Calculated properties

Task: estimate the rev-vdW-DF2 result for the reaction CHCC* → CH* + C2* on Si-terminated NiSi2(111) (remark: not checked against measurements).
Answer: reaction energy (each species adsorbed separately) 1.01 eV

Q: What does r²SCAN ΔSCF on r²SCAN+rVV10 geometries give for a surface Cu atom (bonded to H and 8 Cu, and to Si of the adsorbate; 0.1 Å above the adsorbate-free surface's top heavy atom; Cu-Cu 2.47 to 2.68 Å, Cu-adsorbate Si 2.38 Å; one of 2 alike) beside reacted SiH4 (split into SiH2 (on Cu) and 2 × H (on Cu)) on clean (100) surface of copper (coverage 0.99 per nm²) (remark: its lab check passed, but had no case like this; other products may be lower)?
A: The core-level Cu 2p3/2 binding energy (from the Fermi level, calibrated to one measured line) is 933.05 eV, the core-level Cu 2p3/2 binding-energy shift (relative to the substrate's own line) is 0.25 eV, the initial-state part of the Cu 2p3/2 shift (relative to the substrate's own line) is 0.39 eV and the final-state (screening) part of the Cu 2p3/2 shift (relative to the substrate's own line) is -0.14 eV.

Task: estimate the PBEsol + Landauer transport result for tantalum substituted on the Al sublattice at the symmetric (101)[010] tilt grain boundary in θ-CuAl2 (1.08 solute atoms per nm²) (remark: the same calculation in r2SCAN missed its lab check on pure metals' clean boundaries; a lower structure of the clean boundary exists; may not be converged).
Answer: specific resistance added to the clean boundary's 0.135 fΩ m², specific resistance 0.773 fΩ m², mean electron reflection probability 43.9 % and Landauer conductance per area 0.5681 ×10¹⁵ S/m²

Task: estimate the HSE06 on r²SCAN geometries result for a Zn atom (neighbours O at 1.85, 1.85 and 2.09 Å; H at 1.68 Å; nearest metal Ga at 3.10 Å; 1.68 Å from the defect) at interstitial H (charge 0; as H on metal; nearest metals Zn at 1.7 Å, Ga at 2.0 Å, Zn at 3.3 Å, Zn at 3.7 Å and In at 3.7 Å) in low-density amorphous InGaZnO4 (4.75 g/cm³) (remark: a learned potential made the glass; the structure isn't a minimum in HSE06; this form is never the stable one in HSE06).
Answer: net s spin on the atom (in its PAW sphere) -0.020 electrons, net p spin on the atom (in its PAW sphere) 0.009 electrons and net d spin on the atom (in its PAW sphere) 0.095 electrons

Task: estimate the transition-state theory on optB88-vdW//r²SCAN+rVV10 (no better than guessing on published processes) result for the initial uptake of MoOF4 after the inhibitor butanethiol (100 Pa; a full layer wherever it stays) on bare TiN(100) versus amorphous SiO2 with 4.1 OH per nm² (precursor at 10 Pa) (remark: r2SCAN+rVV10 missed its lab check on sticking probabilities; first steps on ideal surfaces, not a film's selectivity; one patch of a glass that a learned potential made; the slab has a lower form; this approach missed its lab check on selectivity; uptake on TiN(100) is rough).
Answer: log10 of the uptake rate on TiN(100) over that on SiO2 (250 °C) -11.2 and log10 of the uptake rate on TiN(100) over that on SiO2 (400 °C) -8.9

Task: estimate the transition-state theory with Eckart tunneling on CCSD(T)//ωB97X-D3(BJ) result for the gas-phase protolysis SiHCl3 + HCOOH → SiHCl2OCHO + HCl (remark: the same calculation in ωB97M-V missed its lab check on rates).
Answer: log10 of the rate constant in cm³ molecule⁻¹ s⁻¹ (100 °C, high-pressure limit) -25.4, log10 of the rate constant in cm³ molecule⁻¹ s⁻¹ (200 °C, high-pressure limit) -23.2, log10 of the rate constant in cm³ molecule⁻¹ s⁻¹ (300 °C, high-pressure limit) -21.7 and log10 of the rate constant in cm³ molecule⁻¹ s⁻¹ (400 °C, high-pressure limit) -20.6

Q: What does optB88-vdW//rev-vdW-DF2 give for CH3C(CH3)OH* on Ni(111) (remark: the same calculation in rev-vdW-DF2 missed its lab check)?
A: The formation energy (against CH4(g), H2O(g) and H2(g)) is 2.00 eV.

Q: What does HSE give for As on Mo's site in 2H-MoSe2 [P63/mmc] (with the pure elements as reservoirs) (remark: a hybrid suits this metal reservoir poorly; not checked against measurements)?
A: The formation energy with Fermi level in mid gap is 4.85 eV, the most stable charge with Fermi level in mid gap is -1 e, the formation energy with Fermi level at valence band top (charge 0) is 4.96 eV and the formation energy with Fermi level at valence band top (charge -1) is 5.56 eV.

Q: What does transition-state theory on rev-vdW-DF2//r²SCAN+rVV10 give for the reaction RuCp2 → C10H9Ru* + H* (by C-H scission, with the H going to the surface's N; RuCp2 = bis(cyclopentadienyl)ruthenium) at a full inhibitor layer of trimethoxy(propyl)silane (bound by Si(nPr)(OMe)3 → SiC5H13O2* + CH3O*; 1.7 per nm²), less one molecule per cell, on pristine (100) surface of TiN (1.78 nm² cell, gas at 10 Pa) (remark: not checked against measurements; with estimated vibrations)?
A: The log10 of the rate constant of the reaction from the adsorbed state in s⁻¹ (250 °C) is 4.1.

Task: estimate the RPBE + transition-state theory with r²SCAN vibrations result for Al2 Y1 [Fd-3m] (stoichiometric crystal) (remark: the same calculation in r2SCAN missed its lab check on diffusion in compounds; a lower path may exist).
Answer: Arrhenius activation energy at 300 °C of the net-transport (not tracer) diffusivity of Al 2.32 eV, log10 of the net-transport (not tracer) diffusivity of Al in cm²/s at 100 °C -32.2, log10 of the net-transport (not tracer) diffusivity of Al in cm²/s at 300 °C -21.2 and log10 of the net-transport (not tracer) diffusivity of Al in cm²/s at 400 °C -18.2

Q: What does HSE06 (partly with r²SCAN force constants) + T-matrix and Boltzmann transport give for a N_O center in magnesium monoxide [Fm-3m] (neutral, 1 unpaired electron, 1e20 defects/cm³) (remark: the same calculation in r2SCAN missed its lab check; leaves out scattering by the defect's spin or reorientation; the change in the bonds probably reaches beyond the atoms calculated)?
A: The reduction of the lattice thermal conductivity at 300 K is 16 % and the added thermal resistivity at 300 K is 3.5 m K/kW.

Q: What does rev-vdW-DF2 give for AlH2Cl adsorbed on Al-terminated Al3Ta(110) (remark: this method missed its lab check on binding energies)?
A: The harmonic free energy of adsorption at 10 Pa (200 °C) is -0.80 eV, the harmonic free energy of adsorption at 10 Pa (300 °C) is -0.54 eV and the harmonic free energy of adsorption at 10 Pa (400 °C) is -0.28 eV.

Task: estimate the r²SCAN-D4//ωB97X-D3(BJ) result for dissociative ionization of gaseous RuF(NH2) by electron impact to give RuF + NH2⁺ + 2 e⁻ (remark: not checked against measurements).
Answer: thermochemical threshold energy at 0 K 14.56 eV

Task: estimate the r²SCAN + defect scattering theory result for a Pt_Si center in zirconium disilicide [Cmcm] (the 4c Si site whose nearest neighbor is Si at 2.39 Å) (remark: not checked against measurements; may not be converged with the cell's size).
Answer: residual resistivity in the dilute limit (averaged over directions) 36.0 μΩ cm per at.%, residual resistivity in the dilute limit (along a) 28.8 μΩ cm per at.%, residual resistivity in the dilute limit (along b) 58.6 μΩ cm per at.% and residual resistivity in the dilute limit (along c) 20.6 μΩ cm per at.%

Task: estimate the TASK on r²SCAN geometries result for GaN (P63mc) with Ge on 2.78% of the N sites (1.2×10²¹ cm⁻³) (periodic array of neutral dopants, at the undoped r2SCAN lattice, no spin-orbit coupling) (remark: not checked against measurements).
Answer: shift of the conduction band edge on doping (aligned at the host's cores) 0.090 eV, spectral weight kept by the conduction band edge 93 %, share of the conduction band edge on Ge 0.9 % and spin splitting of the conduction band edge (minority minus majority) 0.015 eV

Q: What does HSE06 (partly with r²SCAN force constants) + T-matrix and Boltzmann transport give for Zn on Zr's site in monoclinic ZrO2 [P21/c] (charge -2, no free-carrier scattering, 1e20 defects/cm³, 300 K, relaxation-time approximation) (remark: the same calculation in r2SCAN missed its lab check on dopants that give free carriers; the defect's scattering is probably a little low; the host's anharmonic force constants fit less well than usual)?
A: The phonon frequency (below which 50% of the heat is carried) is 2.6 THz and the phonon mean free path (below which 50% of the heat is carried) is 23 nm.

Q: What does HSE06-D3(BJ)//r²SCAN+rVV10 give for the etch step (*NH)3SiF + CH3F(g) → (*NH)2SiF2 + *NH(CH3) (CH3F breaking the Si-N back bond; NH in place of three of the site's O neighbours) on hydroxylated α-cristobalite SiO2(101) with 4.9 single silanols per nm² (1.63 nm² cell) (remark: not checked against measurements)?
A: The adsorption energy before reaction (negative if bound) is -0.35 eV and the reaction energy (from the separated reactants to the product) is -0.46 eV.

Q: What does PBEsol ΔSCF on r²SCAN+rVV10 geometries give for an N atom (bonded to N) of intact adsorbed N2 on bare Ir(111) (coverage 0.98 per nm²) (remark: not checked against measurements)?
A: The core-level N 1s binding-energy shift (relative to N bonded to N in gaseous N2, after adding the adsorbate-free surface's work function) is -5.32 eV.

Q: What does optB88-vdW//rev-vdW-DF2 give for CH2(ads) → CH(ads) + H(ads) on Si-terminated IrSi(011) (axes b < a < c) (remark: not checked against measurements)?
A: The reaction energy (each species adsorbed separately) is 0.79 eV.

Q: What does HSE give for a Sb_Si center in β-trisilicon tetranitride [P63/m] (net spin 1 μB at charge 0 and 0 μB at charge -1, in a metastable form at charge 0) (remark: it has rearranged away from the named sites; one charge is never the lowest (negative U); from an extrapolated curve; such barriers missed their lab check, and real ones can be far lower)?
A: The classical capture barrier from the configuration-coordinate curves (hole capture at charge -1) is 0.24 eV.

Q: What does B3LYP-D4/C-PCM give for the second transition state in the aqueous cleavage of the Ge-O bond of Ge(GeH3)3-OH (a cluster model of germanium) by F⁻ (3 further explicit waters, etchant at 1 mol/L, associative path; at this point: Ge-O breaks and H transfer)?
A: The Ge-O distance (bond to the leaving group) is 2.285 Å and the magnitude of the imaginary frequency is 484 cm-1.

Q: What does scalar-relativistic ωB97M-V give for an isolated system of one neutral cadmium atom and one neutral rhenium atom (lowest electronic state found, head-on collision, by centre-of-mass energy) (remark: not checked against measurements)?
A: The distance of closest approach (at 300 eV) is 0.976 Å, the distance of closest approach (at 1000 eV) is 0.738 Å and the distance of closest approach (at 3000 eV) is 0.543 Å.

Q: What does rev-vdW-DF2 give for an ordered monolayer of the thiol C4H10S (R-SH → RS* + H*, R = butyl, H* on a surface anion) on pristine m-HfO2(001) (3.79 molecules per nm², 1 per cell) (remark: this kind of calculation missed its lab check; such changes were mostly too negative)?
A: The change in work function on coating (the step in the vacuum level, with no band bending) is -1.27 eV.

Task: estimate the r²SCAN+rVV10 result for the reaction HCl(g) → Cl(surface) + 1/2 H2(g) on Cl/Mo(110) with 14.3 Cl atoms nm⁻² adsorbed on the originally clean surface (0.84 nm² cell) (remark: this method missed its lab check; a rebuilt layer, which a real surface needn't reach).
Answer: mean reaction energy (from zero up to this coverage) -1.35 eV